First-principles data

The reaction SiH3(NSi2H6) → SiH2(NSi2H6)* + H* at a full inhibitor layer of (dimethylamino)trimethylsilane (bound by SiMe3(NMe2) → SiC5H14N* + ½ H2; 2.0 per nm²) on clean (110) surface of tungsten (supercell area 1.48 nm², p_gas = 10 Pa) was studied in transition-state theory on rev-vdW-DF2//r2SCAN+rVV10 (remark: not checked against measurements; the inhibitors move aside, over an unknown barrier; with estimated vibrations), where its common logarithm of the rate coefficient for the reverse process (per second) at 250 °C equals 10.1 and its log10 of the reaction probability per impingement at T = 250 °C equals 0.0.